Calculated properties

[r²SCAN] cubic V [Im-3m, No. 229], under uniaxial tension along [100], all other stress components relaxed (remark: past the first instability in r2SCAN): ε_trans (⊥ load, ⊥ [010]) at ε_axial = +20% = -6.1 %